Compound; Space group; Case; Theory; WF [eV]
(110)-oriented cubic Sc-Zr-Ru compound ScZrRu2 surface; #225; 9.0 Å film; r2SCAN-L; 4.06